Computed values

We ran B3LYP-D4/C-PCM on the aqueous cleavage of the Si-Si bond of SiH3-SiH3 (a cluster model of silicon) by water (4 further explicit waters, in pure water, associative path) (remark: this method missed its lab check) and found that its free-energy increase ΔG at 25 °C between the two states identified by ωB97M-V as setting the barrier is 144.8 kJ mol⁻¹.

We ran B3LYP-D4/C-PCM on the silicon nitride wet-etch step in which H2O cleaves the Si-N bond of the model cluster SiF3-NHSiH3 in aqueous solution (2 further explicit waters, in pure water, associative path) (remark: this method missed its lab check; ωB97M-V's Si-N barriers are far below those from measured etch rates) and found that its free-energy increase ΔG at 25 °C between the two states identified by ωB97M-V as setting the barrier is 51.0 kJ mol⁻¹.

When Si-Si bond oxidation in an aqueous medium with HO2⁻ as the oxidant (silicon represented by a SiH(SiH3)2-SiH3 cluster) (no further explicit waters, etchant at 1 mol/L, multistep oxidation) is calculated with B3LYP-D4/C-PCM (remark: this method missed its lab check; with so few waters the barrier may be far off), the free-energy increase ΔG at 25 °C between the two states identified by ωB97M-V as setting the barrier is 13.7 kJ mol⁻¹.

We ran B3LYP-D4/C-PCM on H3O⁺-mediated Al–N bond hydrolysis in AlF2(H2O)–NHAl(OH)2(H2O) (AlN cluster model) in aqueous solution (3 further explicit waters, etchant at 1 mol/L, hydrolysis) (remark: this method missed its lab check; the metal has fewer neighbors than in many solids, so may react far more easily than its film; the metal may hold too few waters; ωB97M-V's barriers on metals are below measured ones; forms with a further bridge, which can be much lower, were left out) and found that its free-energy increase ΔG at 25 °C between the two states identified by ωB97M-V as setting the barrier is 52.0 kJ mol⁻¹.

We ran B3LYP-D4/C-PCM on the wet-etch step in which HCl in water breaks the In-N bond of the InN cluster model InCl2(H2O)-NHIn(OH)2(H2O) (3 further explicit waters, etchant at 1 mol/L, its parts already together, a path on which the metal first binds the new group) (remark: this method missed its lab check; the metal has fewer neighbors than in many solids, so may react far more easily than its film; the metal may hold too few waters; ωB97M-V's barriers on metals are below measured ones; forms with a further bridge, which can be much lower, were left out) and found that its free-energy increase ΔG at 25 °C between the two states identified by ωB97M-V as setting the barrier is 65.0 kJ mol⁻¹.

When the aqueous oxidation of the Si-H bond of Si-H on the dimer of a nine-atom cage cut from Si(100) and capped with H (a cluster model of silicon) by H2O2 with NH3 (3 further explicit waters, etchant at 1 mol/L, its parts already together, multistep oxidation) is calculated with B3LYP-D4/C-PCM (remark: this method missed its lab check), the free-energy increase ΔG at 25 °C between the two states identified by ωB97M-V as setting the barrier is 107.5 kJ mol⁻¹.

When the NH3-promoted aqueous hydrolysis of the Si-Si bond of Si(SiH3)2F-SiH3 (Si cluster model) (3 further explicit waters, etchant at 1 mol/L, associative path) is calculated with B3LYP-D4/C-PCM (remark: this method missed its lab check), the free-energy increase ΔG at 25 °C between the two states identified by ωB97M-V as setting the barrier is 64.4 kJ mol⁻¹.

We ran B3LYP-D4/C-PCM on the H2O2-induced oxidation in water of the Al–N linkage in an Al(OH)2(H2O)–NH2 cluster representing AlN (3 further explicit waters, etchant at 1 mol/L, multistep oxidation) (remark: this method missed its lab check; the metal has fewer neighbors than in many solids, so may react far more easily than its film; the metal may hold too few waters; ωB97M-V's barriers on metals are below measured ones) and found that its free-energy increase ΔG at 25 °C between the two states identified by ωB97M-V as setting the barrier is 124.4 kJ mol⁻¹.

We ran B3LYP-D4/C-PCM on the aqueous cleavage of the Si-Si bond of SiHF-Si on an edge of a ten-atom silicon cage capped with H, as on a (100) face (a cluster model of silicon), by HF2⁻ with NH4⁺ (3 further explicit waters, etchant at 1 mol/L, its parts already together, associative path) (remark: this method missed its lab check) and found that its free-energy increase ΔG at 25 °C between the two states identified by ωB97M-V as setting the barrier is 84.9 kJ mol⁻¹.

We ran B3LYP-D4/C-PCM on the aqueous cleavage of the Si-O bond of Si-OH at a corner of the cube Si8O12, whose other corners bear H (a cluster model of SiO2) by HF (3 further explicit waters, etchant at 1 mol/L, associative path) (remark: this method missed its lab check) and found that its free-energy increase ΔG at 25 °C between the two states identified by ωB97M-V as setting the barrier is 67.4 kJ mol⁻¹.

We ran B3LYP-D4/C-PCM on the aqueous oxidation of the Si-H bond of SiH2(SiH3)-H (a cluster model of silicon) by H2O2 with F⁻ (3 further explicit waters, etchant at 1 mol/L, its parts already together, multistep oxidation) (remark: this method missed its lab check) and found that its free-energy increase ΔG at 25 °C between the two states identified by ωB97M-V as setting the barrier is 123.7 kJ mol⁻¹.

When the wet-etch step in which HF in water breaks the Si-Ge bond of the SiGe cluster model Si(GeH3)(OH)2-GeH3 (6 further explicit waters, etchant at 1 mol/L, associative path) is calculated with B3LYP-D4/C-PCM (remark: this method missed its lab check; ωB97M-V's barriers for Ge and SiGe are far above those from measured etch rates), the free-energy increase ΔG at 25 °C between the two states identified by ωB97M-V as setting the barrier is 60.2 kJ mol⁻¹.

When the aqueous cleavage of the Si-H bond of SiH-H on an edge of a ten-atom cage cut from silicon and capped with H, as on a (100) face (a cluster model of silicon) by acid hydrolysis with H3O⁺ (3 further explicit waters, etchant at 1 mol/L, direct path with no adduct) is calculated with B3LYP-D4/C-PCM (remark: this method missed its lab check; probably too high, as the hydronium must stay beside the bond), the free-energy increase ΔG at 25 °C between the two states identified by ωB97M-V as setting the barrier is 147.9 kJ mol⁻¹.

When the aqueous cleavage of the Hf-O bond of Hf(OH)3-OY(OH)2(H2O) (a cluster model of doped or mixed HfO2) by HCl (3 further explicit waters, etchant at 1 mol/L, its parts already together, a path on which the metal first binds the new group) is calculated with B3LYP-D4/C-PCM (remark: this method missed its lab check; the metal has fewer neighbors than in many solids, so may react far more easily than its film; the metal may hold too few waters; ωB97M-V's barriers on metals are below measured ones; forms with a further bridge, which can be much lower, were left out), the free-energy increase ΔG at 25 °C between the two states identified by ωB97M-V as setting the barrier is 48.7 kJ mol⁻¹.

We ran B3LYP-D4/C-PCM on Si-C bond rupture in the Si(OH)3-C6H5 model cluster by F⁻(aq), representing a pristine or plasma-processed low-k film (3 further explicit waters, etchant at 1 mol/L, associative path) (remark: this method missed its lab check) and found that its free-energy increase ΔG at 25 °C between the two states identified by ωB97M-V as setting the barrier is 157.6 kJ mol⁻¹.